Within r²SCAN + T-matrix, In on C's site in C (Fd-3m) (charge +1, 2 unpaired electrons) (remark: not checked against measurements; leaves out scattering by the defect's spin or reorientation; rough, as its spin state depends on the k-points) is found to have a frequency of the lowest phonon-scattering resonance, sharp or broad, determined from scattering phase shifts of 5.2 THz.
Within HSE06 (partly with r²SCAN force constants) + T-matrix, tungsten at the aluminum position in sapphire (alumina) (net charge +3 e) (remark: not checked against measurements; the defect's scattering is probably a little low; a charged defect's resonance can depend on the cell's size) is found to have a frequency of the lowest phonon-scattering resonance, sharp or broad, determined from scattering phase shifts of 3.4 THz.
Within HSE06 (partly with r²SCAN force constants) + T-matrix, an interstitial fluorine atom in β-silicon carbide (net charge +1 e) (remark: not checked against measurements; the defect's scattering is probably a little low; a charged defect's resonance can depend on the cell's size; from a small supercell, whose images affect the defect strongly; rough, as an atom is too loosely held to be harmonic) is found to have a frequency of the lowest phonon-scattering resonance, sharp or broad, determined from scattering phase shifts of 2.3 THz.
Ir on Al's site in wurtzite AlN (P63mc) (charge -1, 3 unpaired electrons) was studied in HSE06 (partly with r²SCAN force constants) + T-matrix (remark: not checked against measurements; the defect's scattering is probably a little low; a charged defect's resonance can depend on the cell's size; leaves out scattering by the defect's spin or reorientation), where its frequency of the lowest phonon-scattering resonance, sharp or broad, determined from scattering phase shifts equals 2.0 THz.